Computed values

BaPbLaFeO6 [P-1] by r²SCAN+U -> volume 13.9 Å³/atom
Rb2CeBr6 [Fm-3m] by r²SCAN+rVV10 -> energy of formation -1.92 eV/atom
HS2O3Cl3 [P-1] by r²SCAN+D4 -> net moment 0.00 μB/atom
TlAgPdBr6 [R3] by r²SCAN+rVV10 -> net moment 0.00 μB/atom